Simulation summary

compound & system & method & remark & result \\
\hline
Si(001) surface with a 2×1 surface unit cell and H termination & reaction Si3H8(g) + H* → Si2H5* + SiH4(g) (exchange with a surface group; the molecule's Si atom gives one of its own H atoms to the leaving group, and takes the surface's) at a surface Ge atom next to Ge, A = 2.36 nm² per surface cell & transition-state theory on ωB97M-V//r2SCAN+rVV10 with a CCSD(T) cluster correction & not checked against measurements & log10 of the surface reaction rate constant in s⁻¹, starting from the adsorbed state, at 800 °C 3.4; log10 of the surface reaction rate constant in s⁻¹, starting from the adsorbed state, at 1000 °C 4.8 \\
SiO2(101) surface (α-cristobalite) bearing 4.9 OH/nm² as single silanols & reaction O-SiMe2(NMe2)* + H2O2 → O-SiMe2(OOH)* + HNMe2 (co-reactant's ligand exchange; following O-H* + SiMe2(NMe2)2 → O-SiMe2(NMe2)* + HNMe2; the grafted Si is bonded to one O of the surface), A = 1.63 nm² per surface cell & transition-state theory on r2SCAN+rVV10 & this method missed its lab check on barriers; a higher saddle may lie on the way; a lower path may exist & log10 of the surface reaction rate constant in s⁻¹, starting from the adsorbed state, at 100 °C 1.9; log10 of the surface reaction rate constant in s⁻¹, starting from the adsorbed state, at 200 °C 4.2; log10 of the surface reaction rate constant in s⁻¹, starting from the adsorbed state, at 300 °C 5.6; log10 of the surface reaction rate constant in s⁻¹, starting from the adsorbed state, at 400 °C 6.6 \\
β-Si3N4(0001) with 6.0 NH2 and 6.0 NH per nm² & reaction N-H* + RuCp2 → N-Ru(C5H5)* + CpH (first ligand exchange), 1.50 nm² cell & transition-state theory on r2SCAN+rVV10 & this method missed its lab check on barriers; the products lie above the transition state & log10 of the surface reaction rate constant in s⁻¹, starting from the adsorbed state, at 100 °C -20.7; log10 of the surface reaction rate constant in s⁻¹, starting from the adsorbed state, at 200 °C -13.7; log10 of the surface reaction rate constant in s⁻¹, starting from the adsorbed state, at 300 °C -9.1; log10 of the surface reaction rate constant in s⁻¹, starting from the adsorbed state, at 400 °C -5.8 \\
otherwise clean (2×1)-Si(001) with a lone P atom right below the active site & reaction SiH2* → SiH* + H* (decomposition of an adsorbed fragment; the group's H moves to a surface Si atom that is bonded to its site) bridging neighbouring atoms of two dimers in one row (Si and Si), A = 2.36 nm² per surface cell & transition-state theory on RPBE//r2SCAN+rVV10 & r2SCAN+rVV10 missed its lab check on barriers & log10 of the rate coefficient for crossing the barrier, in s⁻¹, at 400 °C 7.3; log10 of the rate coefficient for crossing the barrier, in s⁻¹, at 600 °C 8.6; log10 of the rate coefficient for crossing the barrier, in s⁻¹, at 800 °C 9.4; log10 of the rate coefficient for crossing the barrier, in s⁻¹, at 1000 °C 10.0 \\
otherwise H-covered Si(001)-2×1 with rebonded SB steps & reaction GeH3CH3(g) → GeH2CH3* + H* (dissociative adsorption) at two neighbouring rebonded atoms at a step's foot (bare Si and bare Si), 4.73 nm² cell & transition-state theory on rev-vdW-DF2//r2SCAN+rVV10 & r2SCAN+rVV10 missed its lab check on barriers & log10 of the surface reaction rate constant in s⁻¹, starting from the adsorbed state, at 1000 °C 12.1 \\
clean molybdenum (110) surface & reaction OMe* + H* → MeOH (ligand's removal by adsorbed hydrogen; following MeOH → OMe* + H*), A = 1.12 nm² per surface cell & transition-state theory on RPBE//r2SCAN+rVV10 & not checked against measurements; the products lie above the transition state & log10 of the rate coefficient for crossing the barrier, in s⁻¹, at 100 °C -8.9; log10 of the rate coefficient for crossing the barrier, in s⁻¹, at 200 °C -4.1; log10 of the rate coefficient for crossing the barrier, in s⁻¹, at 300 °C -1.0; log10 of the rate coefficient for crossing the barrier, in s⁻¹, at 400 °C 1.2 \\
hydroxylated monoclinic ZrO2(-111) with 4.5 bridging OH/nm² & reaction O-H* + BCl3 → O-BCl2* + HCl (first ligand exchange), A = 1.33 nm² per surface cell & transition-state theory on r2SCAN+rVV10 & this method missed its lab check on barriers & log10 of the surface reaction rate constant in s⁻¹, starting from the adsorbed state, at 100 °C -2.7; log10 of the surface reaction rate constant in s⁻¹, starting from the adsorbed state, at 200 °C 0.5; log10 of the surface reaction rate constant in s⁻¹, starting from the adsorbed state, at 300 °C 2.6; log10 of the surface reaction rate constant in s⁻¹, starting from the adsorbed state, at 400 °C 4.1 \\
H-covered Ge(111) & reaction Cl(g) + H* → HCl(g) (abstraction by a radical) at a surface Ge atom, 1.25 nm² cell & transition-state theory on r2SCAN+rVV10 & this method missed its lab check on barriers & log10 of the surface reaction rate constant in s⁻¹, starting from the adsorbed state, at 300 °C 10.4; log10 of the surface reaction rate constant in s⁻¹, starting from the adsorbed state, at 400 °C 10.9; log10 of the surface reaction rate constant in s⁻¹, starting from the adsorbed state, at 500 °C 11.2 \\
H-terminated Ge(100)-(2×1) with one H per dimer atom & reaction Ge-H* + Hf(NMe2)4 → Ge-Hf(NMe2)3* + HNMe2 (ligand exchange on a hydrogen-ended surface), A = 1.28 nm² per surface cell & transition-state theory on ωB97M-V//r2SCAN+rVV10 & not checked against measurements & log10 of the surface reaction rate constant in s⁻¹, starting from the adsorbed state, at 100 °C 5.9; log10 of the surface reaction rate constant in s⁻¹, starting from the adsorbed state, at 200 °C 7.3; log10 of the surface reaction rate constant in s⁻¹, starting from the adsorbed state, at 300 °C 8.3; log10 of the surface reaction rate constant in s⁻¹, starting from the adsorbed state, at 400 °C 8.9 \\
fluorinated α-Al2O3(0001), with 15.3 bridging F per nm² & etch step *AlF3 + *O + HF(g) + HF(g) → *AlF3-F + *O-H + HF(g) (HF splitting its H-F bond over AlF3 and O, with a second HF as the proton's relay), surface area of 1.37 nm² per cell & transition-state theory on r2SCAN+rVV10 & not checked against measurements; a lower path may exist; a surface atom is also pulled from its site & log10 of the surface reaction rate constant in s⁻¹ at 25 °C, from the adsorbed state -47.6; log10 of the surface reaction rate constant in s⁻¹ at 250 °C, from the adsorbed state -22.8; log10 of the surface reaction rate constant in s⁻¹ at 600 °C, from the adsorbed state -9.8 \\
clean Si(001)-2x1, one subsurface As just under the site & reaction AsH3(g) → AsH2* + H* (dissociative adsorption) at the two atoms of one dimer (bare Si and bare Si), A = 2.36 nm² per surface cell & transition-state theory on HSE06-D3(BJ)//r2SCAN+rVV10 & r2SCAN+rVV10 missed its lab check on barriers; its electronic state is in doubt & log10 of the surface reaction rate constant in s⁻¹, starting from the adsorbed state, at 1000 °C 10.1 \\
otherwise H-terminated 4H-SiC(0001) with bilayer steps & reaction SiH2Cl* + H* → SiH2* + HCl(g) (elimination from an adsorbed fragment; the group's Cl leaves with the other site's H) at an atom of a step's edge and the lower terrace's nearest (C-SiH2Cl and Si-H), A = 2.62 nm² per surface cell & transition-state theory on ωB97M-V//r2SCAN+rVV10 & not checked against measurements; the reference surface relaxed to a lower form & log10 of the rate coefficient for crossing the barrier, in s⁻¹, at 1100 °C 3.9; log10 of the rate coefficient for crossing the barrier, in s⁻¹, at 1350 °C 5.4; log10 of the rate coefficient for crossing the barrier, in s⁻¹, at 1600 °C 6.6 \\
clean iridium (111) surface & reaction Ni(CO)4 → Ni(CO)3* + CO* (dissociative adsorption), A = 1.02 nm² per surface cell & transition-state theory on rev-vdW-DF2//r2SCAN+rVV10 & r2SCAN+rVV10 missed its lab check on barriers & log10 of the surface reaction rate constant in s⁻¹, starting from the adsorbed state, at 100 °C 11.3; log10 of the surface reaction rate constant in s⁻¹, starting from the adsorbed state, at 200 °C 11.4; log10 of the surface reaction rate constant in s⁻¹, starting from the adsorbed state, at 300 °C 11.5; log10 of the surface reaction rate constant in s⁻¹, starting from the adsorbed state, at 400 °C 11.5 \\
(2×2) N-adatom reconstruction of GaN(0001) (otherwise H-covered) & reaction C2H5* + H* → C2H6(g) (recombinative desorption) at an adatom and the nearest rest atom (N-C2H5 and Ga-H), A = 1.05 nm² per surface cell & transition-state theory on HSE06-D3(BJ)//r2SCAN+rVV10 & r2SCAN+rVV10 missed its lab check on barriers; the reference surface relaxed to a lower form & log10 of the rate coefficient for crossing the barrier, in s⁻¹, at 700 °C -4.4; log10 of the rate coefficient for crossing the barrier, in s⁻¹, at 900 °C -0.8; log10 of the rate coefficient for crossing the barrier, in s⁻¹, at 1100 °C 1.7 \\
clean Si(001)-2×1, strained by −3.0% in its plane & reaction Ga (second layer) + Si (top layer) → Ga (top layer) + Si (second layer) (direct exchange between the top two layers; the two bonded atoms swap places directly, with no adatom or vacancy to help), 2.22 nm² cell & transition-state theory on HSE06-D3(BJ)//r2SCAN+rVV10 & not checked against measurements; its electronic state is in doubt & decadic logarithm of the kinetic constant in 1/s for an intermediate crossing the barrier at 400 °C 5.7; decadic logarithm of the kinetic constant in 1/s for an intermediate crossing the barrier at 600 °C 7.5; decadic logarithm of the kinetic constant in 1/s for an intermediate crossing the barrier at 800 °C 8.6; decadic logarithm of the kinetic constant in 1/s for an intermediate crossing the barrier at 1000 °C 9.3 \\
Ge(001)-(2×1):Cl surface, apart from the reacting sites & reaction H* + H* → H2(g) (recombinative desorption) at the two atoms of one dimer (Ge-H and Sn-H), A = 2.56 nm² per surface cell & transition-state theory on rev-vdW-DF2//r2SCAN+rVV10 & r2SCAN+rVV10 missed its lab check on barriers; the surface rearranged as it relaxed & log10 of the rate coefficient for crossing the barrier, in s⁻¹, at 300 °C 1.5; log10 of the rate coefficient for crossing the barrier, in s⁻¹, at 400 °C 3.3; log10 of the rate coefficient for crossing the barrier, in s⁻¹, at 500 °C 4.7 \\
hydroxylated bixbyite In2O3(111), with 3.4 bridging OH per nm² & reaction O-H* + Si2Cl6 → O-Si(SiCl3)Cl2* + HCl (first ligand exchange; SiCl3 = trichlorosilyl), 1.78 nm² cell & transition-state theory on HSE06-D3(BJ)//r2SCAN+rVV10 & r2SCAN+rVV10 missed its lab check on barriers; other bonds change too & log10 of the surface reaction rate constant in s⁻¹, starting from the adsorbed state, at 100 °C 7.3; log10 of the surface reaction rate constant in s⁻¹, starting from the adsorbed state, at 200 °C 8.3; log10 of the surface reaction rate constant in s⁻¹, starting from the adsorbed state, at 300 °C 8.9; log10 of the surface reaction rate constant in s⁻¹, starting from the adsorbed state, at 400 °C 9.4 \\
AlN(10-10) with Al-NH2 and N-H surface groups, one on each top Al and N atom & reaction N-H* + N-AlMeCl* → (N)2AlCl* + CH4 (later ligand exchange; following N-H* + AlMe2Cl → N-AlMeCl* + CH4; the grafted Al is bonded to one N and one NH2 of the surface), A = 0.93 nm² per surface cell & transition-state theory on RPBE//r2SCAN+rVV10 & r2SCAN+rVV10 missed its lab check on barriers; may be largely strain & log10 of the rate coefficient for crossing the barrier, in s⁻¹, at 100 °C -6.0; log10 of the rate coefficient for crossing the barrier, in s⁻¹, at 200 °C -2.0; log10 of the rate coefficient for crossing the barrier, in s⁻¹, at 300 °C 0.6; log10 of the rate coefficient for crossing the barrier, in s⁻¹, at 400 °C 2.4 \\
H-covered Si(001)-2×1, with one Sb atom in the nearest like top site that isn't bonded to the site & reaction H* + H* → H2(g) (recombinative desorption) at neighbouring atoms of two dimers in one row (Si-H and Si-H), no H on Sb, 2.36 nm² cell & transition-state theory on HSE06-D3(BJ)//r2SCAN+rVV10 & r2SCAN+rVV10 missed its lab check on barriers & log10 of the rate coefficient for crossing the barrier, in s⁻¹, at 400 °C -2.9; log10 of the rate coefficient for crossing the barrier, in s⁻¹, at 600 °C 1.0; log10 of the rate coefficient for crossing the barrier, in s⁻¹, at 800 °C 3.5; log10 of the rate coefficient for crossing the barrier, in s⁻¹, at 1000 °C 5.2 \\
NiAl(110), terrace coverage 1.1 Br/nm² & etch step *NiBr + *Br → NiBr2(g) (the Ni is an adatom, and takes Br from the terrace), surface area of 0.92 nm² per cell & transition-state theory on r2SCAN+rVV10 & not checked against measurements; the products lie above the transition state & log10 of the rate coefficient for barrier crossing in s⁻¹ at 25 °C 8.8; log10 of the rate coefficient for barrier crossing in s⁻¹ at 250 °C 10.4; log10 of the rate coefficient for barrier crossing in s⁻¹ at 600 °C 11.3 \\
clean InN(0001)-(2×2) surface with In adatoms & reaction H2O(g) → OH* + H* (dissociative adsorption; OH goes to the In rest atom and H to the In adatom) at an adatom and the nearest rest atom (bare In and bare In), A = 1.30 nm² per surface cell & transition-state theory on RPBE//r2SCAN+rVV10 & r2SCAN+rVV10 missed its lab check on barriers & log10 of the surface reaction rate constant in s⁻¹, starting from the adsorbed state, at 400 °C 6.8; log10 of the surface reaction rate constant in s⁻¹, starting from the adsorbed state, at 550 °C 7.9; log10 of the surface reaction rate constant in s⁻¹, starting from the adsorbed state, at 700 °C 8.6 \\